DFT results

With HISS+SOC, we obtain for K2YBiS4 in P2/m a calculated smallest direct gap of 2.611 eV, a shear modulus (Hill average) of 28.41 GPa, a Young's modulus (Hill average) of 70.57 GPa, a Poisson's ratio (Hill average) of 0.242, a longitudinal speed of sound in a polycrystal of 4.586 km/s and a transverse speed of sound in a polycrystal of 2.676 km/s. Calculations on CdMgSeTe in I212121 with r2SCANh yield a calculated smallest direct gap of 2.291 eV.